crystal & system & functional & net atomic charge of Be from Bader analysis, defect charge state +2 [e] & net atomic charge of Be from Bader analysis, defect charge state -2 [e] \\
\hline
cubic perovskite strontium titanate & beryllium incorporated on the titanium sublattice (Be$_{Ti}$) & r2SCAN & 1.76 & 1.77 \\